## Al(iPr-amd)I adsorbed on Al-terminated NiAl(100), iPr-amd: N,N'-diisopropylacetamidinate
rev-vdW-DF2 results
remark: some starts fell apart, so it may be short-lived
adsorbate-induced work function change, one adsorbate per 1.49 nm²: -0.26 eV
highest adsorbate normal-mode frequency (harmonic approximation): 3053 cm⁻¹